First-principles data

Q: What does r2SCAN meta-GGA give for tetragonal barium calcium ruthenium germanide BaCaRu₂Ge₂ [P4mm]?
A: The interband ε2 (0.5 eV) is 7.7, the interband ε2 (0.75 eV) is 31, the interband ε2 (1 eV) is 23, the interband ε2 (1.25 eV) is 20, the interband ε2 (1.5 eV) is 18 and the interband ε2 (2 eV) is 15.

Task: estimate the r2SCAN meta-GGA result for Ra2LaIrO6 [Fm-3m].
Answer: interband ε2 (0.5 eV) 1.7, interband ε2 (0.75 eV) 0.22, interband ε2 (1 eV) 0.03, interband ε2 (1.25 eV) 0.00, interband ε2 (1.5 eV) 0.00 and interband ε2 (2 eV) 0.64

Task: estimate the r2SCAN meta-GGA result for monoclinic Ba-Au-Zn compound Ba₂Au₂Zn₃ [C2/m].
Answer: interband ε2 (0.5 eV) 53, interband ε2 (0.75 eV) 45, interband ε2 (1 eV) 37, interband ε2 (1.25 eV) 28, interband ε2 (1.5 eV) 25 and interband ε2 (2 eV) 16

Task: estimate the r2SCAN meta-GGA result for Ba2Ir2In3Sn [Cm].
Answer: interband ε2 (0.5 eV) 52, interband ε2 (0.75 eV) 43, interband ε2 (1 eV) 32, interband ε2 (1.25 eV) 24, interband ε2 (1.5 eV) 21 and interband ε2 (2 eV) 12

Q: What does r2SCAN meta-GGA give for orthorhombic Hf-Ta-Mo compound HfTaMo₁₄ [Cmmm]?
A: The interband ε2 (0.5 eV) is 51, the interband ε2 (0.75 eV) is 33, the interband ε2 (1 eV) is 34, the interband ε2 (1.25 eV) is 37, the interband ε2 (1.5 eV) is 33 and the interband ε2 (2 eV) is 28.

Task: estimate the r2SCAN meta-GGA result for cubic Rh-Ag-Sn compound Rh₂AgSn [Fm3̄m].
Answer: interband ε2 (0.5 eV) 16, interband ε2 (0.75 eV) 21, interband ε2 (1 eV) 28, interband ε2 (1.25 eV) 29, interband ε2 (1.5 eV) 26 and interband ε2 (2 eV) 17

Q: What does r2SCAN meta-GGA give for ScPdGa3 [Pm-3m]?
A: The interband ε2 (0.5 eV) is 40, the interband ε2 (0.75 eV) is 30, the interband ε2 (1 eV) is 26, the interband ε2 (1.25 eV) is 32, the interband ε2 (1.5 eV) is 33 and the interband ε2 (2 eV) is 21.

Q: What does r2SCAN meta-GGA give for orthorhombic yttrium silicide Y₃Si₂ [Immm]?
A: The interband ε2 (0.5 eV) is 71, the interband ε2 (0.75 eV) is 35, the interband ε2 (1 eV) is 20, the interband ε2 (1.25 eV) is 12, the interband ε2 (1.5 eV) is 12 and the interband ε2 (2 eV) is 16.